Simulation summary

| Formula | Symmetry | measured | Method | Theoretical band gap [eV] |
|---|---|---|---|---|
| monoclinic LiY2CuSe4 | Pm | - | HSE06 | 2.25 |
| CsCaBi | P4/nmm | - | HSE06 with spin-orbit coupling | 1.23 |
| tetragonal K2MgZnP2 | P-4m2 | - | HSEsol | 1.74 |
| rhombohedral Ba3WO6 (tribarium tungstate) | R-3 | - | HSE06 | 4.31 |
| monoclinic Cs2Hg5Br2Cl10 | C2/m | - | r2SCAN+rVV10 | 2.49 |
| monoclinic K2Be2O3 | P2_1/c | - | HSE06 | 5.06 |
| orthorhombic MnO (manganese monoxide) | Iba2 | MnO (manganosite, Fm-3m): band gap = 3.6 eV | r2SCAN+U | 1.02 |
| tetragonal TlCuFe2Se4 | P4_122 | - | r2SCAN+rVV10 | 0.63 |